Calculated properties

According to r²SCAN+rVV10, SiO2(101)-supported Mg_3 (α-cristobalite phase, 2.4 –OSiMe3 and 2.4 –OH per nm² of surface) (most stable three-dimensional or standing geometry) (remark: may include a change of the surface itself; an atom lies within the surface) has a r_min(Mg-Mg) within the cluster of 3.07 Å, a shortest adsorbate–O(surface) distance of 2.16 Å, a sum of the Bader charges of the cluster atoms of 0.38 e, a Hirshfeld net spin population N↑ − N↓ of the cluster of 0.0 μB and an E_adh (vs. isolated cluster at its as-adsorbed geometry, positive if bound) of 0.65 eV.
According to r²SCAN+rVV10, Mg_4/O-TiN(111) (full O layer on the next N sites) (lowest-energy flat-lying configuration) (remark: an idealized termination) has a r_min(Mg-Mg) within the cluster of 2.97 Å, a shortest adsorbate–O(surface) distance of 2.01 Å, a Hirshfeld net spin population N↑ − N↓ of the cluster of 0.8 μB and an E_adh (vs. isolated cluster at its as-adsorbed geometry, positive if bound) of 8.90 eV.
At the DFT (PBEsol) level, a 4-atom Mg cluster on θ-TaN(0001), with a full layer of NH in the places of the next N (lowest heaped or upright form) (remark: an idealized termination) shows a r_min(Mg-Mg) within the cluster of 2.95 Å, a shortest adsorbate–N(surface) distance of 2.05 Å, a sum of the Bader charges of the cluster atoms of 3.52 e, a Hirshfeld net spin population N↑ − N↓ of the cluster of 0.0 μB and an E_adh (vs. isolated cluster at its as-adsorbed geometry, positive if bound) of 4.88 eV.
According to r²SCAN+rVV10, Mg_6 adsorbed on a 2D h-BN monolayer (lowest-energy flat-lying configuration) has a r_min(Mg-Mg) within the cluster of 3.10 Å, a shortest adsorbate–N(surface) distance of 3.62 Å, a sum of the Bader charges of the cluster atoms of 0.25 e, a Hirshfeld net spin population N↑ − N↓ of the cluster of 0.0 μB and an E_adh (vs. isolated cluster at its as-adsorbed geometry, positive if bound) of 0.90 eV.